We ran r2SCAN on r2SCAN+rVV10 geometries on an isolated slab with 6 metal-atom layers built from bulk ferroelectric Pca21 ZrO$_2$ in the (100) orientation (polar axis: c, adsorbed HF: 1 per face, cell area: 26 Å²) (remark: not checked against measurements; sensitive to the arrangement of H) and found that its magnitude of the difference between its faces' vacuum levels is 0.00 eV. We ran LDA on r2SCAN+rVV10 geometries on a freestanding (110)-oriented monoclinic Hf$_{0.5}$Zr$_{0.5}$O$_2$ (P21/c) thin film with a thickness of 8 cation layers (2 H$_2$O adsorbed on each side of the slab per 38 Å² cell, alternating Hf and Zr cation planes) (remark: not checked against measurements; sensitive to the arrangement of H) and found that its magnitude of the difference between its faces' vacuum levels is 0.00 eV. When an isolated slab with 8 metal-atom layers built from bulk ferroelectric Pca21 HfO$_2$ in the (110) orientation (polar axis: c, adsorbed HCl: 3 per face, cell area: 36 Å²) is calculated with LDA on r2SCAN+rVV10 geometries (remark: not checked against measurements; some molecules are loosely bound and turn easily; sensitive to the arrangement of H), the magnitude of the difference between its faces' vacuum levels is 0.18 eV.